DFT results

Rh4NiZnIn2 (space group P4/mmm, no. 123), neutral point defect V(Rh), 32-atom cell by r²SCAN => DOS within ~0.4 eV of E_F 0.499 states/eV per atom, degree of spin polarisation around E_F -35.02 %, total spin magnetic moment of the cell 7.34 μB, largest on-site spin moment 1.133 μB
V7Rh (space group Im-3m, no. 229), point defect Fe(Rh), 1 in 4 by HSEsol => DOS within ~0.4 eV of E_F 0.866 states/eV per atom